Ca$_{2}$LaYGa$_{4}$Ge$_{4}$ (C2/m)
functional: DFT-PBEsol
average volume per atom: 21.9 Å3/atom

LiVF$_{4}$ (Cmmm)
functional: SevenNet-l3i5 (machine-learned potential)
average volume per atom: 11.6 Å3/atom

Ca$_{3}$Ga$_{4}$Si$_{2}$ (C2/m)
functional: PET-MAD-S 1.6 (machine-learned potential)
average volume per atom: 21.8 Å3/atom

Cs$_{2}$MoO$_{2}$S$_{2}$ (C2/c)
functional: DFT-r2SCAN
average volume per atom: 29.1 Å3/atom